DFT results

Calculations on RbNa₂SbO₄ (I222, no. 23) with r²SCAN (remark: doubtful) yield a mh* (harmonic average over directions) of 3.460 mₑ.
Calculations on a (112̄0)-oriented surface of cadmium monosulfide (R3m, no. 160) (film thickness 4.1 Å) with r²SCAN yield a calculated bandgap energy of 2.66 eV. Experimentally, bulk CdS (phase not stated) has a band gap of 2.4 eV (bulk macrocrystals).
Calculations on the (110) surface of WIr3Co2 (C2/m) (7.6 Å film) with HSE06 (remark: doubtful: it includes the strain energy of another functional's geometry) yield a surface formation energy of 2.84 J/m^2.
Calculations on a (112̄0)-oriented surface of MoRuGe (P6̄m2, no. 187) (film thickness 4.2 Å) with r²SCAN+D3(BJ)+SOC yield a calculated bandgap energy of 0.00 eV.
Calculations on Y₂CrFe₃Co₂C₂ (Fmmm, no. 69) with r²SCAN (remark: doubtful: the cell isn't fully relaxed) yield a net spin moment of 1.00 μ_B/atom.
Calculations on InAl4As3Sb2 (Imm2) with HSE06 yield a calculated direct gap Eg,dir of 1.607 eV.
Calculations on In₆GaP₅As₂ (Cm, no. 8) with HSE06 yield a calculated largest spacing between adjacent energy levels near the Fermi level of 0.710 eV and a calculated occupied-unoccupied gap of 0.710 eV.
Calculations on a (010)-oriented surface of Mg₂GeSiN₄ (Pmn2₁, no. 31) (film thickness 11.4 Å) with PET-OMAD-S (machine-learned potential) yield a surface formation energy of 1.41 J/m^2.
Calculations on Cr₂CoGe (F4̄3m, no. 216) with PBEsol (remark: doubtful) yield a net spin moment of 0.26 μ_B/atom.
With PBEsol, we obtain for a neutral P interstitial in MoP (P63/mmc) (under +1% of biaxial strain in the (0001) plane, 36-atom cell) a maximum host-atom displacement Δr_max of 0.925 angstrom.
With PBEsol, we obtain for a Zr substitutional on Ta (Zr_Ta) in TaAu₅ (Amm2, no. 38) (1 of 6 replaced) a substitution energy E_sub of -1.36 eV.
With vdW-DF3-opt2, we obtain for the neutral Zn vacancy (V_Zn) in Ba₄Au₃Zn (Pmm2, no. 25) (32-atom cell, chemical potentials of the pure elements) (remark: doubtful: it includes the strain energy of another functional's geometry) a formation energy E_f of 0.49 eV.